First-principles data

| crystal | space group | case | theory | remark | result |
|---|---|---|---|---|---|
| beta-gallium sesquioxide | - | Be–S complex (Be(Ga)–S(O)), charge 0, spin 1/2, on the Ga site with 4 O at a mean 1.84 Å and the O site with 3 Ga at a mean 1.91 Å, about Cs symmetry, nucleus: O with 4 Ga at 1.87 to 2.09 Å, 2.99 Å from the atom with the most spin, mean of 2 alike | PBEsol on HSE06 geometries | this charge is never the stable one | ¹⁷O isotropic hyperfine coupling constant -2.35 MHz; uniaxial hyperfine constant b of the oxygen-17 nucleus (A∥ = a + 2b) -3.44 MHz; ¹⁷O CQ -2.53 MHz; net spin within the atom's Voronoi cell 0.021 electrons |
| HfZrO₄ (hafnium zirconate) | Pc | Al–W complex (Al(Hf)–W(Hf)), polar orthorhombic phase, Hf and Zr in alternate (001) planes, charge -2, spin 3/2, about C1 symmetry, nucleus: Zr with 7 O at 2.05 to 2.29 Å, 3.42 Å from the atom with the most spin | r2SCAN on HSE06 geometries | - | net spin within the atom's Voronoi cell 0.017 electrons |
| As dangling bond (backed by one As, one Ga and one In) with added NH₂ near the interface of Al₂O₃ on As-terminated In₀.₅Ga₀.₅As(001) | - | top interface Al₂O₃/In₀.₅Ga₀.₅As(001) with As termination, no. 1, 0.9 Å on the In₀.₅Ga₀.₅As side | HISS | one site in one model; the site was built around H, so may be tight; a lower structure may be missing; the passivant also bonds to other atoms; its depth differs with its charge; not checked against measurements | ΔE of passivation with N₂ and H₂ molecular references at EF = E_midgap(In₀.₅Ga₀.₅As), negative = exothermic -1.40 eV; passivation energy using NH₃, liberating 1/2 H₂, negative when exothermic, with EF at gap centre of In₀.₅Ga₀.₅As -0.18 eV |
| reaction VOCl₃(g) + SiH₂Cl₂(g) → VO(SiHCl₂)Cl₂(g) + HCl(g) | - | - | PW6B95-D3(BJ)//ωB97X-D3(BJ) | not checked against measurements; a species has a lower, rearranged form | ΔrH(298 K) 99.3 kJ/mol |
| trifluoroacetylacetone (enol) adsorbed on bare C54-TiSi2(001) | - | molecular adsorption, coverage 0.64 nm⁻² | r2SCAN+rVV10 in VASP | not checked against measurements; the thin slab distorts; the surface is metastable, as it has a lower form | adsorbate binding energy Eb (more negative = stronger binding) -3.07 eV |
| restructured bare (001) surface of monoclinic ZrO₂ following exchange of 2.8 oxygen atoms per nm² for 2 Cl apiece | - | 1.07 nm² surface cell | HSE06//r2SCAN+rVV10 | a rebuilt layer, which a real surface needn't reach | vacuum-level shift ΔE_vac from the unmodified surface, with the slab-interior potential as reference 0.25 eV |
| H diffusion along the Σ3 (111)[1-10] symmetric tilt grain boundary in fcc Al | - | - | RPBE | the same calculation in r2SCAN missed its lab check | segregation energy, E_seg, with respect to the most stable bulk site in Al (negative for attraction) -0.04 eV |
| WS₂ (tungsten(IV) sulfide) | - | primary knock-on sulfur atom, 2H polytype, bonded to 3 W, 168-atom cell at 0 K, r2SCAN+rVV10 lattice, recoil about 3° off [112̄0] and 47° from a bonded neighbour, impact parameter 0.2 Å to the S atom 3.2 Å ahead, single trajectory at 24.8 eV recoil energy | PBEsol on r2SCAN geometries | not checked against measurements | stored defect energy after relaxation 6.04 eV |
| reactant complex of the gas-phase ligand exchange Ru(Me-amd)2(CO)2 + AlCl3 → Ru(Me-amd)Cl(CO)2 + Al(Me-amd)Cl2 | - | singlet; Me-amd: N,N'-dimethylacetamidinate | ωB97X-D3(BJ) | - | d(Al–N) for the bond formed by the reaction 1.94 angstrom; MBO(Al–N) for the bond formed during the reaction 0.66 |
| cubic gallium monophosphide | - | N–H complex (N(P)–Hᵢ), charge -1, C2v symmetry, local vibrational mode: the 2nd highest of 6 | PBEsol at r2SCAN's lattice | the cell may be too small | harmonic vibrational frequency (64-site supercell, single k-point) 1062 cm⁻¹ |
| one S_N substitutional defect at 2.1 Å depth under the TiN(100) surface | - | - | RPBE on rescaled rev-vdW-DF2 geometries | the same calculation in rev-vdW-DF2 missed its lab check on pure metals | substitution energy (S taken from gaseous H2S minus H2, N returned to gaseous NH3 minus 3/2 H2) 2.74 eV; energy of segregation from the corresponding site 4.3 Å deep to this site (negative if favorable) 0.29 eV |
| amorphous In-Ga-Zn oxide (In:Ga:Zn = 3:2:1) | - | O atom (bonded to 1 In, 1 Ga and 1 Zn; to 2 In and 1 Ga without the defect; 3.66 Å from the defect) at interstitial H (charge -1; as a hydroxyl; nearest metals Ga at 2.3 Å, Ga at 2.6 Å, Zn at 2.6 Å, Ga at 2.7 Å and In at 2.9 Å) | r2SCAN | not checked against measurements; a learned potential made the glass; it may ionize in a larger cell; metals trap two of the electrons, and in HSE06 such forms are almost never as stable as charge +1; without the cell's charged background, about 0.2 eV higher per unit of positive charge; with the core hole its sign may differ | initial-state O 1s core-level shift (CLS) from the mean O binding energy in the defect-free film -0.64 eV; ΔEB(O 1s, initial state) with respect to the same site in the defect-free cell -0.72 eV |